First-principles data

| Crystal | System | Theory | Remark | Result |
|---|---|---|---|---|
| gaseous Ge(OEt) | name: ethoxogermanium | binary-encounter-Bethe (BEB) theory on Hartree-Fock orbitals with an ωB97M-V threshold | not checked against measurements | peak electron-impact TICS 10.5 Å²; electron energy at the ionization cross section maximum 70 eV |
| aqueous conversion of [Hg(C3H4N2)(H2O)5]²⁺ (distorted octahedral, singlet, ligand bound by 1 ring N, protonated at ring N) to [Hg(C3H4N2)(H2O)3]²⁺ (seesaw, singlet, ligand bound by 1 ring N, protonated at ring N) | balanced by liquid water; ligand, in any protonation state: pyrazole | PBE0-D3(BJ)/SMD//B3LYP-D4 with no outer waters | not checked against measurements | ΔG° at 25 °C -2.9 kJ mol⁻¹ |
| grain-boundary diffusion of Rh vacancies along the Σ3 (112)[1-10] symmetric tilt boundary of CsCl-type RhAl | - | PBEsol | not checked against measurements | migration activation energy Ea,m parallel to [1-10] 2.92 eV; migration activation energy Ea,m parallel to [11-1] 3.55 eV; migration barrier along the easiest direction, referenced to bulk -0.66 eV; migration barrier in the easiest direction minus the bulk's, plus the segregation energy -0.79 eV |
| CH3CHCHC/Co(0001) adsorption system | - | optB88-vdW//rev-vdW-DF2 | the same calculation in rev-vdW-DF2 missed its lab check | ΔEf [CH4(g)/H2(g) reference] 3.59 eV |